compound	symmetry	case	functional	remark	result
hexagonal La2O3	-	Ge atom occupying a La lattice site paired with a Ge atom occupying a La lattice site, most favourable atomic arrangement for each defect charge	DFT-HSE06	not checked against measurements	change in defect formation energy at -1.5% volumetric strain under hydrostatic deformation, charge state 0 -57 meV; change in defect formation energy at +1.5% volumetric strain under hydrostatic deformation, charge state 0 25 meV; formation energy at -2% (001) biaxial strain relative to the unstrained crystal, q = 0 -714 meV; formation energy at +2% (001) biaxial strain relative to the unstrained crystal, q = 0 439 meV; strain-induced shift in formation energy for the lowest-energy defect orientation, uniaxial stress along [100], -1% strain, q = 0 -65 meV; strain-induced shift in formation energy for the lowest-energy defect orientation, uniaxial stress along [100], +1% strain, q = 0 11 meV
polar orthorhombic ZrO2 (space group 29) with cation-site Sr at 6.25% and compensating O vacancies on 3.12% of the O sublattice	-	lattice-matched to the polar phase's (111) plane under +2% biaxial strain, own minimum-energy orientation, cation disorder from a single Zr30Sr2O62 SQS	r2SCAN+rVV10	the best-oriented polar phase is strongly distorted	average effective coordination number of Sr 6.9; mean interatomic distance from Sr to its bonded neighbors 2.501 angstrom; average effective coordination number of Zr 6.4; mean interatomic distance from Zr to its bonded neighbors 2.142 angstrom; average effective coordination number of O 3.2; mean interatomic distance from O to its bonded neighbors 2.147 angstrom
amorphous Ga2O3 (a-Ga2O3)	-	O atom (bonded to 3 Ga; 3.20 Å from the defect) at interstitial H (charge -1; as H on metal; nearest metals Ga at 1.5 Å, Ga at 2.5 Å, Ga at 2.8 Å, Ga at 3.0 Å and Ga at 3.2 Å)	DFT-r2SCAN	such values missed their lab check; a learned potential made the glass; usually not the lowest form at this charge; includes a lasting rearrangement of the glass	¹⁷O QCC (C_Q) 5.26 MHz; asymmetry η_Q of the quadrupole coupling tensor 0.04
Co(CH2CHCH2)(CO)2 on Co/Si-terminated CoSi2(110)	-	-	rev-vdW-DF2	this method missed its lab check	formation energy ΔE_f with respect to solid cobalt and gaseous CH4, H2O and H2 4.82 eV
2H-AlN	-	Y atom occupying an Al lattice site paired with a Ge atom occupying an Al lattice site, charge 0, spin 1/2, about C1 symmetry, nucleus: N with 3 Al at 1.87 to 1.91 Å and 1 Ge at 1.96 Å, 1.96 Å from the atom with the most spin	DFT-HSE06	this charge is never the stable one	integrated p spin density inside the atomic PAW sphere 0.059 electrons
germanium vacancy (V_Ge) in the vicinity of the Ge(001)-SiO2 interface	-	depth 7.7 Å in Ge (interface 1), site coordinated by 4 Ge	HISS	one site in one model; shallow levels aren't counted	stable charge state q for E_F = E_V (Ge) 0.00 e; thermodynamically stable charge state for E_F at the Ge CBM -3 e
β-Si3N4(0001) surface terminated with 6.0 NH2 and 6.0 NH per nm²	-	band of the rock of NH2 bonded to Si (the lower in wavenumber of 2 such; one mode per cell) at the reacting site after the step N-MoF5* + NH3 → N-MoF4(NH2)* + HF (earlier: MoF6 binds at N-H and loses F as HF; one surface proton had also moved), 1.5 nm² surface cell	DFT-PBEsol	not checked against measurements; the product may have lower forms	infrared intensity per cell for polarization perpendicular to the surface 0.7 km/mol
3C-SiC	-	Si vacancy paired with a P atom occupying a Si lattice site, 3C polytype, charge 0, spin 3/2, about Cs symmetry, nucleus: Si with 4 C at 1.84 to 1.90 Å, 1.84 Å from the atom with the most spin	DFT-HSE06	the isotropic part lacks core polarization	²⁹Si isotropic hyperfine coupling constant 9.96 MHz; ²⁹Si anisotropic HFCC A_aniso (A∥ = A_iso + 2A_aniso) -0.18 MHz
substitutional zirconium on an ruthenium site in a-Ru80P20	-	averaged over sites	DFT-r2SCAN	not checked against measurements; a learned potential made the glass	E_sub with μ_Zr and μ_Ru set to the bulk elements -1.65 eV
HfN	Fm-3m	free-standing 0.65 nm thick (111) film, 5 atomic layers, both faces Hf-terminated, 300 K, current along [1-21]	PBEsol on rescaled r2SCAN geometries	not checked against measurements	ballistic Landauer conductance per unit width at μ − E_F = -0.2 eV 9.48 G₀/nm; ballistic Landauer conductance per unit width at μ − E_F = -0.1 eV 8.61 G₀/nm; ballistic Landauer conductance per unit width at μ − E_F = +0.1 eV 7.87 G₀/nm; ballistic Landauer conductance per unit width at μ − E_F = +0.2 eV 7.01 G₀/nm
reaction Ru(acac)3* → Ru(acac)2* + acac* on Al-terminated RuAl(100) precovered with 14.9 Al per nm²	-	1.61 nm² cell, acac: acetylacetonate	harmonic transition-state theory on rev-vdW-DF2	this method missed its lab check on clean surfaces' barriers; the layer is metastable; may be too fast, as any rise to the separated fragments isn't counted	lg(k_fwd/s⁻¹) at 200 °C 9.7; lg(k_fwd/s⁻¹) at 300 °C 10.3; lg(k_fwd/s⁻¹) at 400 °C 10.8; log10 of the reactive sticking probability at 300 °C 0.0
unpassivated a-InGaZnO4 surface	-	reaction AlMe2(OiPr) → AlMe(OiPr)* + Me* (dissociative adsorption), cell area 1.16 nm²	rev-vdW-DF2//r2SCAN+rVV10	r2SCAN+rVV10 missed its lab check on barriers; a lower path may exist; one patch of a glass that a learned potential made	activation energy E_a measured from the adsorbed state 0.47 eV; E_TS relative to the separated reactants -2.50 eV; reverse barrier 0.14 eV
HCOO/Rh(211) with 1.7 EtCp nm⁻² preadsorbed	-	supercell area of 1.78 nm²	optB88-vdW//rev-vdW-DF2	the same calculation in rev-vdW-DF2 missed its lab check on clean surfaces; the clean surface's cell may differ in width	ΔE_ads relative to the clean surface (positive = weaker adsorption) -0.17 eV
one Re atom on suspended single-layer 1T-TiS2 with a closest-spaced pair of V_S, one per face	-	-	r2SCAN+rVV10	not checked against measurements; the empty opening is metastable; assumes that the spin changes freely; a lower state that displaces an atom of the sheet isn't counted	energy barrier for passing through the monolayer from its lowest-energy site 1.41 eV
a-In-Hf-Zn-O (In:Hf:Zn = 3:1:2) containing an H_i defect	-	-	DFT-r2SCAN	a learned potential made the glass; not checked against measurements; some of its traps are shallow in r2SCAN, and may ionise in a larger cell	s.d. over sites of ΔE(hydride → OH next to two trapped electrons) for q = -1 0.27 eV
hydroxylated monoclinic ZrO2(-111) surface bearing 4.5 bridging OH per nm²	-	reaction O-Zr(OMe)3* + H2O → O-Zr(OH)(OMe)2* + MeOH (co-reactant's ligand exchange; following O-H* + Zr(OMe)4 → O-Zr(OMe)3* + MeOH; the grafted Zr is bonded to two O of the surface), cell area 1.33 nm²	r2SCAN+rVV10	charges from the smooth valence density	Bader atomic charge on the reacting Zr centre at the saddle point 2.62 e; Bader atomic charge on the reacting H centre at the saddle point 0.65 e